First-principles data

## gaseous Mo(NH3), name: amminemolybdenum
ωB97M-V//ωB97X-D3(BJ) results
Mo 5s AO contribution to the excess-electron MO (fragmented anion): 94 %
excess-electron orbital weight outside the occupied shells of the isolated atoms (dissociated anion): 4 %
r_rms of the excess-electron orbital (fragmented anion): 2.8 Å